Computed values

We ran LDA on paramontroseite VO₂ in Pnma, no. 62 (biaxial ε∥ = +1%, (001) plane) and found that its magnetization M is 0.3 Bohr magnetons per atom. When L12 TaAl₃ is calculated with HISS+SOC, the computed band gap Eg is 0.0 eV. Experimentally, TaAl3 (I4/mmm) has a band gap of 0 eV (metallic, no gap).